DFT results

## trigonal Ti6CN5 (No. 162)
PBEsol results
energy of formation: -1.6 eV/atom

## rhombohedral BaAgIn2 intermetallic (No. 160)
HSE06 results
density of states within about 0.2 eV of the Fermi level: 0.420 states/eV per atom
mean Fermi velocity: 6.731 10⁵ m/s

## MgZnSSe (P-4m2)
r2SCAN results
static permittivity: 8

## ScNiMg (P-62m)
PBEsol results
computed band gap: 0.0 eV

## rhombohedral ordered Sr0.5Ca0.5S0.5Se0.5 (No. 160)
r²SCAN+D3(BJ)-ATM results
computed smallest direct gap: 3.289 eV

## CdHg3Te4 (I-42m)
r²SCANh results
computed smallest direct gap: 0.308 eV

## rhombohedral lutetium indium sulfide Lu2InS (No. 166)
PET-OMat-S (machine-learned potential) results
bulk modulus: 72 GPa

## tetragonal GaAl2BN4 (No. 82), 9 GPa
LDA results
computed smallest direct gap: 3.057 eV

## LaCuGa6 (P4/mmm)
r2SCAN results
energy of formation: -0.4 eV/atom

## cubic Ra2HgSeO6 (No. 225)
PBEsol results
Poisson's ratio (Hill average): 0.404

## cubic perovskite CsYbCl3 (No. 221), +0.8% uniaxial strain parallel to [110]
LDA results
computed band gap: 0.7 eV

## Li2Ba2ZrS5 (C2/m)
PET-MAD-S 1.6 (machine-learned potential) results
bulk modulus: 45 GPa